Simulation summary

Formula, Case, Method, Remark, U_eff [eV]
peroxide defect formed by hole self-trapping (charge state +2) in low-density a-InGaZnO4 (4.75 g/cm³), "on atoms at most a few Å from an O site at the VB maximum, starting bond distances to Zn/Zn/In = 1.92/1.94/2.12 Å", DFT-r2SCAN, "a learned potential made the glass; not checked against measurements, and a related check on crystals missed; a single hole may be bound too weakly; one site in one model; includes a lasting rearrangement of the glass; the holes would rather be in the valence band", -0.09